Computed values

When the reaction AcOH → OAc* + H* (by O-H scission; AcOH = acetic acid) on bare Cu(111) slab (surface cell area 0.88 nm², p = 10 Pa) is calculated with transition-state theory on r2SCAN+rVV10 (remark: this method missed its lab check on sticking probabilities; assumes that the H is carried off), the log10 of the net turnover frequency in s⁻¹ at 150 °C, neglecting competing reactions is 2.5, the log10 of the net turnover frequency in s⁻¹ at 250 °C, neglecting competing reactions is 2.2, the log10 of the net turnover frequency in s⁻¹ at 350 °C, neglecting competing reactions is 2.1 and the log10 of the net turnover frequency in s⁻¹ at 450 °C, neglecting competing reactions is 2.0.

When Br⁻ formation from gaseous CH2Br by electron-induced ion-pair dissociation, leaving CH2⁺ is calculated with CCSD(T)//ωB97X-D3(BJ) (remark: not checked against measurements), the thermodynamic energy threshold E_thr at 0 K is 10.42 eV.

When zincblende AlN containing substitutional Mg (8.33 at.%, cation basis) and O (8.33 at.%, anion basis) (fully relaxed Al44Mg4N44O4 supercell, one special quasi-random structure) is calculated with PBEsol (remark: the same calculation in HSE06 missed its lab check), the calculated bandgap (counting any defect levels) is 3.00 eV.

When V_O + NH near the interface of a-SiO2 on a-InGaZnO4 (model no. 2) (in the amorphous InGaZnO4, 0.5 Å away from interface 2) is calculated with HSE06 (remark: one site in one model; the defect moves or rebonds away from this site; a lower structure may be missing; not checked against measurements), the binding energy of NH relative to the free radical (Fermi energy at the centre of the band gap of amorphous InGaZnO4, positive if favourable) is 2.05 eV and the binding energy with respect to the gas-phase NH radical (positive when bound) for EF at the conduction band edge of amorphous InGaZnO4 is 4.67 eV.

When a Si dangling bond (backed by three Si, a centre of the Pb family) (charge 0; spin moment 1 μB; 0.9 Å into the Si from the interface; nearest its centre are Si at 0.0 Å, Si at 2.3 Å and Si at 2.3 Å) in a stack of SiO2 on Si(001) (model 3) is calculated with PBEsol on HSE06 geometries (remark: atoms' shifts narrowly missed their lab check; one small model of the interface), the defect-induced Si 2p BE shift in the initial-state approximation (one atom, 0.0 Å from the defect center) is 0.12 eV, the mean defect-induced chemical shift of the silicon 2p binding energy (initial state, 3 atoms at 2.3 Å from the defect centre) is 0.02 eV, the defect-induced O 1s BE shift in the initial-state approximation (one atom, 3.1 Å from the defect center) is -0.01 eV, the defect-induced O 1s BE shift in the initial-state approximation (one atom, 3.5 Å from the defect center) is 0.01 eV, the defect-induced Si 2p BE shift in the initial-state approximation (one atom, 3.6 Å from the defect center) is -0.01 eV and the defect-induced O 1s BE shift in the initial-state approximation (one atom, 3.7 Å from the defect center) is 0.02 eV.

When gaseous Ru(CO)3(tBu-dad) (name: tricarbonyl(1,4-di-tert-butyl-1,4-diazabutadiene)ruthenium) is calculated with ωB97X-D3(BJ), the zero point energy (ZPE) is 8.680 eV.

When the gas-phase dissociative electron attachment e⁻ + SbMe2(NCO) → SbMe2 + NCO⁻ is calculated with B2GP-PLYP-D3(BJ)//ωB97X-D3(BJ) (remark: not checked against measurements), the thermodynamic energy threshold E_thr at 0 K is 0.04 eV.

When the dissociative (e,2e) reaction of gas-phase MgClBr leading to neutral MgBr and the Cl⁺ ion is calculated with B2GP-PLYP-D3(BJ)//ωB97X-D3(BJ) (remark: not checked against measurements), the thermodynamic energy threshold E_thr at 0 K is 17.51 eV.

When an In atom (bonded to 5 O; 3.91 Å from the defect) at an O vacancy holding two H (charge +2; as one H on metal and a hydroxyl; the missing O was bonded to 3 In and 1 Zn; nearest metals Zn at 1.9 Å, In at 2.1 Å, In at 2.2 Å, In at 2.4 Å and In at 3.6 Å) in amorphous In-Ga-Zn oxide (In:Ga:Zn = 4:1:1) is calculated with LAK on r2SCAN geometries (remark: such values missed their lab check, which had only other elements; a learned potential made the glass), the ¹¹⁵In NQCC (C_Q) is -148 MHz.

When O migration by the interstitial mechanism in CoSi (P213) (at the highest saddle for diffusion in three dimensions, O next to 2 Si and 1 Co) is calculated with r2SCAN, the QTAIM atomic charge q(O) is -1.56 e and the Bader atomic volume of oxygen is 8.4 Å^3.

When the gas-phase reaction SeH(SiMe3) → Se + SiHMe3 is calculated with CCSD(T)//PBE0-D3(BJ) (remark: not checked against measurements), the enthalpy change of the reaction at 298 K is 262.1 kJ mol⁻¹.

When the reaction Si2H6(g) → SiH3* + SiH3* (dissociative adsorption; the two halves go to the two atoms of one dimer) at whichever two nearby dimer atoms give the lowest path (bare Si and bare Si) on 2×1-reconstructed clean Si(001) (in-plane supercell area 2.36 nm²) is calculated with r2SCAN+rVV10 (remark: this method missed its lab check on barriers; a lower path may exist), the forward reaction barrier from the adsorbed state is 0.67 eV, the apparent barrier referenced to separated reactants is 0.03 eV, the reverse reaction barrier is 2.60 eV and the overall barrier height, largest energy difference between any state and a later, higher one is 0.67 eV.

We ran r2SCAN on a Zn atom (bonded to 4 O; 3.35 Å from the defect) at interstitial H (charge -1; as H on metal; nearest metals In at 1.7 Å, In at 2.4 Å, In at 3.1 Å, Zn at 3.3 Å and Zn at 3.6 Å) in a-InGaZnO (In:Ga:Zn = 4:2:3) (remark: not checked against measurements; a learned potential made the glass; usually not the lowest form at this charge; without the cell's charged background, about 0.2 eV higher per unit of positive charge; with the core hole its sign may differ) and found that its initial-state Zn 1s core-level shift (CLS) from the mean Zn binding energy in the defect-free film is -0.29 eV and its initial-state Zn 1s core-level shift (CLS) from the same atom's binding energy in the pristine structure is -0.10 eV.

We ran HSE06 + a hydrogenic model with r2SCAN's band mass on interstitial Na in InAl7N8 (Cm) (an ordered alloy) (remark: a lower state may be missing; the host's gap may be too narrow; this method missed its lab check) and found that its charge-state transition level (+1/0) referenced to the VBM is 4.50 eV and its charge-state transition level (+1/0) under the CBM is 0.05 eV.

When an inhibitor layer of dichlorodimethylsilane (bound by SiMe2Cl2 → SiC2H5Cl2* + ½ H2) on bare Ru(0001) slab (in-plane cell area 1.57 nm²) is calculated with optB88-vdW//r2SCAN+rVV10 (remark: r2SCAN+rVV10 missed its lab check on layers' densities and losses; a denser layer of further products may form; a molecule has in effect broken), the number of molecules per unit area at saturation (until sites run out or further molecules gain over 0.6 eV less than the first) is 2.5 molecules per nm².

We ran HSE06 on substitutional strontium on the gallium site in Ga1 In1 O4 Zn1 (R3m, rhombohedral) and found that its Sr–O nearest-neighbour bond length for charge 0 is 2.21 Å, its off-center distance of the Sr dopant, charge state 0 is 0.01 Å, its Sr–O nearest-neighbour bond length for charge -1 is 2.24 Å and its off-center distance of the Sr dopant, charge state -1 is 0.07 Å.

When initially bare Al(111), after adsorbing 21.8 H per nm² (0.83 nm² cell) is calculated with r2SCAN+rVV10 (remark: a rebuilt layer, which a real surface needn't reach; from a provisional projection), the arithmetic mean of the H-Al ICOHP over added H atoms bonded to 2 Al is -3.14 eV and the mean ICOBI per H–Al bond, added H with 2 Al neighbours is 0.41.

Experimentally, ZnO (P63mc) has a defect level below the conduction band of 0.036 eV (single crystal, for Ni, donor, Ni 7.0e17 cm-3, Hall effect vs temperature). When Ni on Zn's site in wurtzite ZnO (P63mc) (in its lowest form at each charge) is calculated with HSE06 (remark: not checked against measurements), the charge-state transition level (+1/0) referenced to the VBM is 1.03 eV, the pressure dependence of the (+1/0) level above EV, d(ET − EV)/dP is -2 meV/GPa and the pressure coefficient of EC − ε(+1/0) is 19 meV/GPa.

When a free-standing (100) film of 6 cation layers cut from polar orthorhombic (Pca21) Hf0.5Zr0.5O2 (polar axis c, Hf and Zr in alternate planes, with 3 H2O taken up on each face per 26 Å² cell) is calculated with r2SCAN+rVV10 (remark: not checked against measurements), the average bond length in cation layer 1 from the positive polar surface is 2.128 Å, the average bond length in cation layer 2 from the positive polar surface is 2.138 Å, the average bond length in cation layer 3 from the positive polar surface is 2.139 Å, the average bond length in cation layer 4 from the positive polar surface is 2.139 Å, the average bond length in cation layer 5 from the positive polar surface is 2.140 Å and the average bond length in cation layer 6 from the positive polar surface is 2.139 Å.

When a Ga atom (bonded to 4 O; 3.43 Å from the defect) at an O vacancy (charge +2; the missing O was bonded to 3 Ga; nearest metals Ga at 2.2 Å, Ga at 2.4 Å, Ga at 2.7 Å, Ga at 3.4 Å and Ga at 3.5 Å) in amorphous Ga2O3 is calculated with HSE06 on r2SCAN geometries (remark: such values missed their lab check; a learned potential made the glass), the ⁷¹Ga quadrupolar coupling constant C_Q is 22.2 MHz.

When the band of the scissor of CH2 bonded to C and N (mixed with the antisymmetric deformation of CH3 bonded to C; 2 modes per cell) at the reacting site after the step O-H* + O-Hf(NEtMe)3* → (O)2Hf(NEtMe)2* + HNEtMe (earlier: Hf(NEtMe)4 binds at O-H and loses NEtMe as HNEtMe) on amorphous SiO2 with 4.1 OH per nm² (1.5 nm² cell) is calculated with PBEsol (remark: such values missed their lab check in r2SCAN+rVV10; one small patch, and a learned potential made the glass; the product may have lower forms), the harmonic freq. (intensity-weighted avg.) is 1403 cm-1.

We ran PBEsol on r2SCAN geometries on the model's 7 Zr atoms bonded to eight O in the amorphous ZrO2 in a stack of TiN(001)/a-ZrO2/TiN(001) stack with 5.2 extra O atoms per nm² (remark: atoms' shifts narrowly missed their lab check; one small model of the interface; the shift's zero is unsure by a few tenths of an eV) and found that its avg. initial-state Zr 3d BE shift vs. the mean BE in a-ZrO2, 3–5.5 Å from the metal is 0.10 eV, its minimum initial-state Zr 3d core-level shift relative to the mean line in amorphous ZrO2 3 to 5.5 Å from the metal is -0.14 eV and its highest initial-state Zr 3d chemical shift referenced to the mean peak position in amorphous ZrO2 between 3 and 5.5 Å from the metal is 0.42 eV.

When an O atom (bonded to 1 In and 2 Ga; 3.77 Å from the defect) at interstitial H (charge -1; as H on metal; nearest metals Zn at 1.7 Å, Zn at 1.7 Å, In at 2.7 Å, In at 3.2 Å and Zn at 3.4 Å) in a-InGaZnO (In:Ga:Zn = 2:1:2) is calculated with r2SCAN (remark: not checked against measurements; a learned potential made the glass; usually not the lowest form at this charge; without the cell's charged background, about 0.2 eV higher per unit of positive charge; with the core hole its sign may differ), the initial-state O 1s core-level shift (CLS) from the mean O binding energy in the defect-free film is -0.50 eV and the initial-state O 1s core-level shift (CLS) from the same atom's binding energy in the pristine structure is -0.11 eV.

We ran optB88-vdW//rev-vdW-DF2 on (CH3)3CNH adsorbed on Si-terminated Mo3Si(110) (remark: the same calculation in rev-vdW-DF2 missed its lab check) and found that its ΔE_form with CH4, NH3 and H2 gases as the energy reference is 1.46 eV.

When an F atom (bonded to Mo, and to Hf of the surface) of intact adsorbed MoF6 on a-HfO2 with OH coverage of 6.7 nm⁻² (areal coverage of 0.84 per square nanometer) is calculated with r2SCAN ΔSCF on r2SCAN+rVV10 geometries (remark: its lab check passed, but had no case like this; one small patch, and a learned potential made the glass; partly dissociated, with a bond stretched by over 18%; a bond of the surface opens), the F 1s binding energy (referenced to the vacuum level of the adsorbate-free surface, calibrated to one measured line) is 689.10 eV.

When a rhodium adatom on tungsten (211) is calculated with r2SCAN+rVV10 (remark: this method missed its lab check on barriers; the program warned about an electronic state; the slab's magnetism may be an artefact), the lowest-barrier direction's hop activation energy is 0.540 eV, the adatom migration barrier for hopping in the second most favourable direction is 1.515 eV and the exchange diffusion barrier with a surface atom is 2.036 eV.

We ran ωB97X-D3(BJ) on gaseous ZnEtCl⁺ (doublet, cation of: chloro(ethyl)zinc) and found that its zinc–carbon distance (centre to ligand) is 2.133 Å, its Zn–Cl distance is 2.056 Å and its angle between the Zn–C and Zn–Cl bonds is 178 deg.

When a free pair of neutral hydrogen and copper atoms (pair energy minus the sum of the isolated-atom energies, lowest state found) is calculated with scalar-relativistic LDA (remark: not checked against measurements), the interatomic potential at 0.05 Å is 5742.5 eV, the interatomic potential at 0.07 Å is 3616.5 eV, the interatomic potential at 0.1 Å is 2130.2 eV, the interatomic potential at 0.125 Å is 1496.1 eV, the interatomic potential at 0.15 Å is 1101.5 eV and the interatomic potential at 0.2 Å is 644.6 eV.

We ran r2SCAN+rVV10 on the etch step H(g) → H (on its neighbour Si), with the surface's Ge-Si parted (the first reaction of H• near the Ge-Si dimer bond of (*Si)2(*SiH)GeH) on Si0.5Ge0.5(100) 2×1 with a single H bonded to each dimer atom (1.22 nm² cell, Si site starting with one 1.49 Å bond to H and 2.38, 2.39 and 2.44 Å bonds to Ge) (remark: not checked against measurements; one random arrangement of the alloy) and found that its reaction energy with the separated reactants as the zero of energy is -1.21 eV.

When tetragonal (P42/nmc) ZrO2 with Si on 6.25% of the cation sites (clamped to the polar phase's (001) plane at -3% biaxial strain, in its own lowest orientation, one quasi-random Zr30Si2O64 cell) is calculated with r2SCAN (remark: the same calculation in r2SCAN+rVV10 missed its lab check; the tetragonal cell is distorted, and is tetragonal only on average), the energy referenced to the polar Pca21 film is -67.5 meV per formula unit.

When a vacant silicon site in Lu1 Si1 (Cmcm, orthorhombic) is calculated with PBEsol + transition-state theory with r2SCAN vibrations (remark: the same calculation in r2SCAN missed its lab check on diffusion in compounds; a lower path may exist), the log₁₀ of the defect's own diffusivity parallel to a (cm²/s, not multiplied by defect concentration) at 300 °C is -37.0.

We ran r2SCAN on cleavage along the (10-10) plane of C1 W1 (P-6m2, hexagonal) (WC-type, cleaved between atomic layers 1.68 Å apart to give C- and W-terminated surfaces) and found that its surface broken bond density Db is 24.2 per nm² and its longitudinal elastic constant normal to the plane is 737 GPa.